vdW-DF-C09 gives Na₃NbS₂Se₂ (space group No. 35) (remark: doubtful) an orientationally averaged effective hole mass (harmonic average) of 4.180 m_0.

PBEsol gives BaMg₂Cd₃ (space group No. 123) a single-crystal elastic constant C33 of 77.32 GPa, a single-crystal elastic constant C44 of 31.75 GPa, a Poisson's ratio (Voigt–Reuss–Hill average) of 0.249, a polycrystalline longitudinal elastic wave velocity vl of 3.374 km/s, an isotropic aggregate VS of 1.949 km/s and an elastic Debye temperature θD of 221.0 K.

PBEsol predicts that ordered In₀.₇₅Ga₀.₂₅P (space group No. 121) (at the lattice parameters of In₃GaAs₄) has a K0 of 40 GPa.

PBEsol gives RuIn3 (space group P42/mnm) (-2.4% uniaxial strain along [100], other dimensions held) an energy relative to the unstrained structure of 7.184 meV per atom and a uniaxial stress (+ tensile, − compressive) of -4.343 GPa.

SevenNet-l3i5 (machine-learned potential) gives MnCr₅ (space group No. 65) a V/N of 11.4 A^3/atom.

HSE06 predicts that Li₃AcSb₂ (space group No. 164) has a computed lowest direct bandgap of 1.174 eV.

r2SCAN predicts that Y6Si2PTe3 (space group C2/m) (+3% biaxial strain in the (001) plane) has a length of lattice vector a of 19.18 Å, a b-axis length of 4.327 Å, a cell length c of 8.436 Å, a crystal density of 4.953 g cm⁻³, an average distance from each atom to its closest neighbor of 2.955 Å and a minimum distance from Si to its nearest neighbors of 2.875 Å.

r2SCAN gives LaAlSiO₅ (space group No. 15) a computed energy gap of 5.47 eV.

GW (G0W0@HSE06) predicts that chlorine (space group No. 64) (under an applied pressure of 6 GPa) has a computed energy gap of 5.57 eV.

PBEsol gives MgTi₂TaO₆ (space group No. 146) (-0.8% equibiaxial strain in (0001)) a V/N of 10.4 A^3/atom.

MACE-MPA-0 (machine-learned potential) gives VMnIr₂ (space group No. 123) (remark: without LO-TO splitting) a highest optical phonon frequency at Γ of 219 cm-1.

TASK predicts that ordered MnIr₂In₀.₅Al₀.₅ (space group No. 123) has a computed energy gap of 0.00 eV.

r2SCAN predicts that Ga₂BiSb (space group No. 115) (P4̄m2 ordering, 33% unlike pairs) has an E_f of -0.12 eV/atom.

HSE06 gives Sr₃Pb₂O₇ (space group No. 139) a crystal density of 6.992 g cm⁻³, an average distance from each atom to its closest neighbor of 2.226 Å, a length of lattice vector a of 4.235 Å, a cell length c of 20.91 Å and an average distance from the Pb site to its 6 nearest neighbors of 2.117 Å.

HSE06+D3 predicts that GaCl3 (space group P-1) has a computed lowest direct bandgap of 5.835 eV and a median ħω of optical transitions of 11.13 eV.

r2SCAN predicts that SrTiN₂O₈ (space group No. 15) has an E_f of -1.32 eV/atom.

MACE-MPA-0 (machine-learned potential) predicts that ZnBeSeTe (space group No. 156) has a V/N of 23.4 A^3/atom.

r2SCAN predicts that ordered Y₃Ag₂Al₀.₅Ga₀.₅ (space group No. 12) ((010) biaxial strain, ε∥ = +2.4%, ε⊥ = 0) has a density of states within about 0.4 eV of the Fermi energy of 0.747 states/eV per atom, an energy relative to the unstrained structure of 13.05 meV per atom and a direction-averaged in-plane stress σip (positive for tension) of 3.409 GPa.

r2SCAN gives RbMg₃CdP₃ (space group No. 25) (at the lattice parameters of CsMg₃CdP₃) a Voigt–Reuss–Hill shear modulus of 12.93 GPa, a VRH Young's modulus of 33.51 GPa, a Poisson's ratio (Voigt–Reuss–Hill average) of 0.296, a polycrystalline longitudinal elastic wave velocity vl of 3.875 km/s and an isotropic aggregate VS of 2.085 km/s.

r2SCAN gives Pd₆In₂SnSb (space group No. 187) a V/N of 18.9 A^3/atom.

r2SCAN predicts that Sc₄RuCu₂Zn (space group No. 166) has a V/N of 17.2 A^3/atom.

r2SCAN gives NbMo₇ (space group No. 123) a V/N of 15.9 A^3/atom.

HSE06 predicts that Ga₂AsTe (space group No. 194) has a V/N of 21.7 A^3/atom.

r2SCAN predicts that ordered Cd₀.₅Hg₀.₅S₀.₅Se₀.₅ (space group No. 46) (+1% equibiaxial strain in (001)) has a maximum first-shell bond length around mercury of 2.670 Å and an out-of-plane strain normal to (001) of -1.516 %.